Calculated properties

[r²SCAN] amorphous InGaZnO4 of low density (5.53 g/cm³), interstitial H (charge -1) (remark: not checked against measurements; a learned potential made the glass; without the cell's charged background, about 0.2 eV higher per unit of positive charge; with the core hole its sign may differ; some sites include a lasting rearrangement of the glass; most sites probably have a lower form): average over 31 defect sites of the mean initial-state O 1s core-level binding-energy shift of O atoms within 4 Å of the defect, relative to the same atoms without the defect = -0.16 eV, initial-state O 1s core-electron binding energy shift (ΔCEBE) from the same atoms in the defect-free host, averaged over O within 4 Å of the defect, minimum of 31 sites sampled = -0.27 eV, initial-state O 1s binding energy shift (averaged over O atoms within 4 Å of the defect, relative to the same atoms in the defect-free structure, maximum of 31 sites) = 0.04 eV